w-AlN with Be at 18.8% of the metal sites and charge-balancing vacancies at 6.25% of the N sites, stress-free, Al39Be9N45 SQS supercell, one configuration, monodomain; LDA (remark: not checked against measurements); piezoelectric stress constant e33: 1.52 C m⁻²; piezoelectric stress constant e31: -0.56 C m⁻²; piezoelectric stress constant e15: -0.29 C m⁻²; e31,f: -1.08 C m⁻²
gaseous MoO2Me, name: methyldioxomolybdenum; ωB97M-V//ωB97X-D3(BJ) (remark: not checked against measurements; a ground state's spin is unsure); AEA: 1.99 eV; vertical detachment energy of the anion: 2.58 eV
amorphous SiO2 surface with an OH density of 4.1 nm⁻², reaction O-[C3H9Si]* + MoO2Cl2 → O-MoO2Cl* + [C3H9Si]Cl at a full inhibitor layer of (dimethylamino)trimethylsilane (bound by SiMe3(NMe2) + H* → SiC3H9* + C2H7N; 2.8 per nm²), less one molecule per cell,, in-plane cell area 1.45 nm², pressure of the gas 10 Pa; transition-state theory on rev-vdW-DF2//r2SCAN+rVV10 (remark: not checked against measurements; one patch of a glass that a learned potential made; the slab has a lower form; with estimated vibrations); lg(r_net / s⁻¹) per site, competing pathways excluded, T = 250 °C: -11.3; lg(r_net / s⁻¹) per site, competing pathways excluded, T = 400 °C: -8.8; lg(r_net / s⁻¹) per site, competing pathways excluded, T = 550 °C: -7.2
bare W(100), one impact of a neutral 8 eV He atom, incident along the normal, on a line that passes 0.53 Å from W at the top and 1.73 Å from W 1.5 Å below the top, slab at 0 K, depths below the host's highest atom, negative above it; r2SCAN molecular dynamics (remark: one trajectory, not a mean); kinetic energy carried by the projectile 20.3 fs into the trajectory: 6.81 eV; kinetic energy carried by the projectile 23.9 fs into the trajectory: 7.15 eV; kinetic energy carried by the projectile 27.4 fs into the trajectory: 7.39 eV; kinetic energy carried by the projectile 30.8 fs into the trajectory: 7.50 eV; kinetic energy carried by the projectile 34.2 fs into the trajectory: 7.54 eV